## S on Se's site in free-standing monolayer 2H-MoSe2
dielectric-dependent range-separated hybrid r2SCAN results
favored charge state with the Fermi energy at the gap centre: 0.00 e
lone stable charge state: 0.00 e

## gas-to-solid reaction forming one PtSi(s) from Pt(PF3)4(g) and 1/3 Si3H8(g), with 4 PF3(g) and 4/3 H2(g) as by-products
RPBE//rev-vdW-DF2 results
remark: this method missed its lab check, putting depositions too far uphill
ZPE-uncorrected reaction energy (electronic energies only): 0.14 eV
Gibbs reaction energy at 200 °C, all gases at 1 bar each: -2.89 eV
Gibbs reaction energy at 300 °C, all gases at 1 bar each: -3.46 eV
Gibbs reaction energy at 400 °C, all gases at 1 bar each: -4.02 eV

## gaseous pentaethoxoniobium (Nb(OEt)5), Nb atom (bonded to 5 O), isolated-molecule calculation
HSE06 ΔSCF on r2SCAN+rVV10 geometries results
remark: its lab check passed, but lacked some of these elements; its calibration, in a metal, may not carry over; less sure for a transition metal in a compound
Nb 3d5/2 photoelectron peak position on a vacuum-referenced binding-energy scale calibrated with one experimental line: 212.22 eV

## cubic In2O3, K on the In site, In(S6) site, q = -2, without phonon-carrier scattering, n_def = 1e20 cm⁻³, T = 300 K, RTA
HSE06 (partly with r2SCAN force constants) + T-matrix and Boltzmann transport results
remark: the same calculation in r2SCAN missed its lab check on dopants that give free carriers; the defect's scattering is probably a little low
phonon frequency at 50% cumulative lattice thermal conductivity: 1.4 THz
phonon mean free path at 50% cumulative thermal conductivity: 120 nm

## OH-covered a-SiO2 with 4.1 OH nm⁻², reaction O-H* + O-AlMe2* → (O)2AlMe* + CH4 (later ligand exchange; following O-H* + AlMe3 → O-AlMe2* + CH4; the grafted Al is bonded to one O and one OH of the surface), 1.45 nm² supercell
ωB97M-V//r2SCAN+rVV10 with a CCSD(T) cluster correction results
remark: r2SCAN+rVV10 missed its lab check on barriers; a higher saddle may lie on the way; one patch of a glass that a learned potential made
forward reaction barrier, Ea,fwd: 0.69 eV
energy barrier of the reverse surface reaction, from adsorbed products: 1.74 eV

## ordered Ge0.25Si0.75 [P-4m2], interstitial Ru atom, alloy with ordered site occupancies, growth conditions best suited to forming the defect, μ_Ru − μ_Ru(elemental) = -1.7 eV
r2SCAN with HSE06 band edges results
remark: a lower state may be missing; not converged with the cell's size; not checked against measurements
energy of formation for net charge -1 with the electron chemical potential at the VBM: 4.45 eV

## one Ag atom on free-standing pristine monolayer 1H-WSe2
RPBE on r2SCAN+rVV10 geometries results
remark: not checked against measurements
energy barrier for passing through the monolayer from the landing site: 5.38 eV

## MoCl5 on a distorted clean cubic TaN(100) surface, adsorbed as the whole molecule, 0.65 per square nanometre
vdW-DF2 results
remark: the thin slab distorts; the surface is metastable, as it has a lower form
shortest bond from adsorbate Mo to surface Ta: 2.77 angstrom

## reaction CO2* → CO* + O* on Al/Ni-terminated NiAl(110) precovered with 4.3 CO per nm², supercell area of 0.94 nm²
RPBE//rev-vdW-DF2 results
remark: any barrier to entering the layer is left out; the saddle is mainly another motion than the bond's breaking
ETS relative to the gas-phase reactant: 0.62 eV

## first intermediate in the aqueous cleavage of the Si-H bond of SiH(SiH3)2-H (a cluster model of silicon) by OH⁻, 4 further explicit waters, etchant at 1 mol/L, associative path; at this point: adduct
ωB97M-V/SMD//B3LYP-D4 results
Si(central)–H(leaving) Wiberg index: 0.73
net atomic charge of the silicon centre from intrinsic atomic orbitals: 0.40 e
charge of the departing H atom in the intrinsic atomic orbital basis: -0.29 e
WBI(Si–O, new bond): 0.35

## free-standing brookite TiO2(100) slab with 6 cation layers, indices w.r.t. 9.2×5.4×5.1 Å cell, O swapped for 2 F on both sides, 1× per side per 28 Å²
HSE06 on r2SCAN+rVV10 geometries results
remark: not checked against measurements; these methods wrongly put other TiO2 phases below rutile
energy relative to the bulk rutile (P42/mnm) phase and free HF and H2O at 0 K: -19.5 meV per cation
E_bulk(parent crystal) − E_bulk(rutile, P42/mnm): -41.7 meV per cation

## In-Ga-Zn oxide (amorphous, 1:3:6 metal atomic ratio), Zn atom (bonded to 4 O at 1.92 to 2.13 Å), pristine, quenched model 4
r2SCAN results
remark: such values missed their lab check; a learned potential made the glass
C_Q(⁶⁷Zn): 37.4 MHz
electric field gradient asymmetry parameter: 0.46

## vacuum-separated Hf0.5Zr0.5O2 (001) slab containing 6 cation planes and constructed from the non-centrosymmetric orthorhombic structure (space group Pca2_1), polar axis along c, alternating Hf/Zr layers, 2 OH⁻ added to the positive face and 2 H⁺ to the negative face per 1×2 cell (53 Å²)
HSE06 on r2SCAN+rVV10 geometries results
remark: not checked against measurements; sensitive to the arrangement of H
E_vac(P+ face) − E_vac(P− face): 1.06 eV

## a-InGaZnO4 (low density, 5.24 g/cc), In atom (bonded to 6 O at 2.05 to 2.41 Å), pristine, quenched model 3
HSE06 on r2SCAN geometries results
remark: such values missed their lab check, which had only other elements; a learned potential made the glass
¹¹⁵In nuclear quadrupole coupling constant (C_Q): 252 MHz

## gaseous BH2(OH2), name: aquadihydridoboron
ωB97M-V//ωB97X-D3(BJ) results
remark: the neutral has a lower form
ΔE_relax (cation, neutral geometry → cation geometry): -1.14 eV

## conversion of NH3* + Cl* to NH2* + HCl* on the Si termination of C49-TiSi2(021) (cell axes a < c < b)
harmonic transition-state theory on r2SCAN+rVV10//rev-vdW-DF2 results
remark: the same calculation in rev-vdW-DF2 missed its lab check on barriers
log10(kf/s⁻¹) at 200 °C, per site at unit coverages: 2.9
log10(kf/s⁻¹) at 300 °C, per site at unit coverages: 4.7
log10(kf/s⁻¹) at 400 °C, per site at unit coverages: 6.0
common logarithm of the rate constant of the back reaction in s⁻¹ per site, at 300 °C and unit coverages: 8.2

## Si, vacancy–Li complex (Vac_{Si}–Li_{i}), total magnetic moment 3 μB for q = 0 and 2 μB for q = -1
DD-r2SCAN results
remark: the spin is unsure; the carrier changes its orbital on the way; from an extrapolated curve; such barriers missed their lab check, and real ones can be far lower
classical electron trapping barrier from configuration-coordinate potential energy curves, defect charge 0 before capture: 0.10 eV
classical hole trapping barrier from configuration-coordinate potential energy curves, defect charge -1 before capture: 1.06 eV

## the reaction SiBrI* → SiI* + Br* on Si-terminated tetragonal MoSi2(112)
harmonic transition-state theory on optB88-vdW//rev-vdW-DF2 results
remark: the same calculation in rev-vdW-DF2 missed its lab check on barriers
decadic logarithm of the forward rate coefficient in s⁻¹ at 200 °C: 10.4
decadic logarithm of the forward rate coefficient in s⁻¹ at 300 °C: 10.8
decadic logarithm of the forward rate coefficient in s⁻¹ at 400 °C: 11.0

## indium gallium oxide (amorphous, 3 In per 1 Ga), In atom (bonded to 6 O and 1 H; to 6 O without the defect; 2.00 Å from the defect) at interstitial H (charge -1; as H on metal; nearest metals In at 1.8 Å, In at 2.0 Å, Ga at 2.8 Å, In at 3.0 Å and Ga at 3.1 Å)
r2SCAN results
remark: not checked against measurements; a learned potential made the glass; usually not the lowest form at this charge; without the cell's charged background, about 0.2 eV higher per unit of positive charge; with the core hole its sign may differ
initial-state In 1s binding energy relative to the average for indium in the defect-free film: 0.16 eV
In 1s BE shift (initial state only, same atom, defective minus pristine): 0.07 eV

## H-free amorphous silicon oxycarbide with 9 at.% C (Si42C10O64 model), one NO molecule, at the saddle point of the bottleneck found in one amorphous cell, encircled by 10 Si, 1 C and 9 O atoms, centered 2.35 Å from the closest unperturbed network atom, N and O making the closest contact at 2.46 Å
r2SCAN+rVV10 results
remark: the glass is a bond-switching model; the search can miss sites where the gas takes an electron or reacts
highest harmonic vibrational wavenumber of the guest in the rigid glass: 1950 1/cm
guest harm. vib. freq. (2nd highest, glass fixed): 260 1/cm
3rd highest guest harmonic frequency in the frozen-host approximation: 220 1/cm
rigid-host harmonic frequency ω of guest mode 4 (in descending order of frequency): 190 1/cm
rigid-host harmonic frequency ω of guest mode 5 (in descending order of frequency): 110 1/cm

## gaseous SiPh, name: phenylsilicon
ωB97M-V//ωB97X-D3(BJ) results
silicon 3p content of the orbital containing the added electron in the relaxed negative ion: 79 %
carbon 2p content of the orbital containing the added electron in the relaxed negative ion: 20 %
r.m.s. radius of the attached electron's orbital in the geometry-optimised anion: 2.4 angstrom

## interstitial O in amorphous In-Zn oxide (In:Zn = 5:1), charge 0, as a peroxide ion, with O bonded to Zn at 1.98 Å, Zn at 2.05 Å, In at 2.22 Å, and O bonded to Zn at 2.01 Å, In at 2.42 Å, In at 2.44 Å
r2SCAN results
remark: a learned potential made the glass
r(O–O): 1.472 angstrom
largest harmonic vibrational wavenumber with only the defect atoms free to move: 877 1/cm
average Bader effective charge of the O in question: -0.71 e

## GaN (gallium nitride), interstitial N, q = 0, S = 1/2, approximate Cs symmetry
DD-PBE0 on HSE06 geometries results
total net spin on gallium atoms: 0.08 electrons
total net spin on nitrogen atoms: 0.92 electrons

## reactant complex of the gas-phase reaction Si(CH3)2(N(CH3)2)2 + Si(OH)(OSiH3)3 → Si(OH)(CH3)2(N(CH3)2) + Si(OSiH3)3(N(CH3)2), singlet; second reactant: a molecular model of a lone silanol; surface modeled: silica
PBE0-D3(BJ)//ωB97X-D3(BJ) results
remark: not checked against measurements
enthalpy change from the free reactants at 298 K: -53.9 kJ mol⁻¹

## rutile TiO2 with 2 Al for Ti and 1 O vacancy in 16 formula units, lowest arrangement found, (101) film strained 50% of the way to the lattice of IrO2, space group Cm, the ideal rutile cell's axes
LDA results
remark: the same calculation in PBEsol on the r2SCAN+rVV10 structure missed its lab check; the rutile cell can't hold a distortion that may lower it; functionals give different space groups; for one orientation of the dopants
aa component of the electronic dielectric tensor: 6.34
high-frequency relative permittivity ε∞ in the b direction: 6.24
ε^∞_cc: 7.71

## C [Fd-3m], Si_C at the (111) intrinsic stacking fault, net charge 0, measured from its energy on the bulk site
r2SCAN (VASP) results
remark: not checked against measurements
E_site at d = 0.3 Å from the fault center (hexagonal layer): -0.397 eV
E_site at d = 1.8 Å from the fault center (hexagonal layer): -0.185 eV
site energy at 2.3 Å from the fault center (cubic stacking): -0.195 eV
site energy at 3.9 Å from the fault center (cubic stacking): 0.026 eV
site energy at 10.1 Å from the fault center (cubic stacking): 0.000 eV

## gas-phase dissociative ionization e⁻ + GaCl(OMe) → GaCl⁺ + OCH3 + 2 e⁻
CCSD(T)//ωB97X-D3(BJ) results
remark: not checked against measurements
0 K thermochemical threshold energy: 11.44 eV

## isolated Ir adatom at an Sb-alloyed B-type step edge on Ir(111) (Sb in alternate edge sites)
transition-state theory on RPBE with r2SCAN+rVV10's prefactor results
remark: the same calculation in r2SCAN+rVV10 missed its lab check on barriers; the adatom is metastable, as it's lower once it enters or rearranges the surface; the added element's arrangement is assumed
single-path rate of adatom descent at the step via the hopping mechanism at 25 °C: 0.00012 s⁻¹
single-path rate of adatom descent at the step via the hopping mechanism at 100 °C: 0.20 s⁻¹
single-path rate of adatom descent at the step via the hopping mechanism at 250 °C: 1000 s⁻¹
single-path rate of adatom descent at the step via the hopping mechanism at 400 °C: 110000 s⁻¹

## P21/c monoclinic phase of ZrO2 with La dopants at 6.25% of cation sites and charge-neutralizing O vacancies at 1.56% of sites, epitaxially strained to the (111) plane of the polar phase at +2% biaxial strain, in its own lowest-energy orientation, single Zr30La2O63 SQS
r2SCAN results
remark: not checked against measurements
pseudocubic lattice parameter, shortest axis: 5.028 angstrom
intermediate pseudocubic lattice constant: 5.190 angstrom
longest pseudocubic lattice constant: 5.372 angstrom

## bare Mo(110), bis(acetylacetonato)dioxomolybdenum adsorbed on a full inhibitor layer of (dimethylamino)trimethylsilane (bound by SiMe3(NMe2) → SiC5H14N* + ½ H2; 2.0 per nm²), less one molecule per cell,, 1.54 nm² cell, gas at 10 Pa
transition-state theory on optB88-vdW//r2SCAN+rVV10 results
remark: not checked against measurements; its electronic state is in doubt; with estimated vibrations
base-10 logarithm of the equilibrium fractional coverage of the intact adsorbate at 250 °C, without reactions: 0.0

## t-phase ZrO2 (P42/nmc) with 3.12% Sr (cation-site basis) and 1.56% compensating O vacancies (O-site basis), epitaxially strained to the (001) plane of the polar phase at +1% biaxial strain, in its own lowest-energy orientation, single Zr31SrO63 SQS
r2SCAN+rVV10 results
remark: the tetragonal cell is distorted, and is tetragonal only on average
crystallographic density: 5.871 g/cm3
effective frequency of the polar lattice vibrations: 174 1/cm

## amorphous Si3N4 with 4.3 F and 4.3 NH per nm², reaction N-H* + Ru(tmm)(CO)3 → N-Ru(CO)3(tmm·H)* (Ru(tmm)(CO)3 = tricarbonyl(trimethylenemethane)ruthenium), 1.16 nm² cell, gas at 10 Pa
transition-state theory on ωB97M-V//r2SCAN+rVV10 results
remark: r2SCAN+rVV10 missed its lab check on sticking probabilities; its edge-sharing tetrahedra may be unusually reactive; one patch of a glass that a learned potential made; the saddle may be that of another motion; the slab has a lower form
Ea(from adsorbed state, 250 °C) in the Arrhenius rate law: 1.64 eV
log10 of the first-order rate constant for reaction of the adsorbed species, in s⁻¹, at 250 °C: -3.4
log10 kr (reverse reaction, kr in s⁻¹) at 250 °C: -0.5
base-10 logarithm of the per-site forward rate in s⁻¹ at 250 °C, assuming no reverse reaction: -10.3